Computed values

| compound | case | theory | remark | E_seg relative to a substitutional site in bulk Au (negative if bound) [eV] |
|---|---|---|---|---|
| Sn segregated at the Σ5 (310)[001] symmetric tilt grain boundary in fcc Au | substituting for Au 1.1 Å from the boundary plane, one solute atom per 0.54 nm² | DFT-r2SCAN | this method missed its lab check | -0.43 |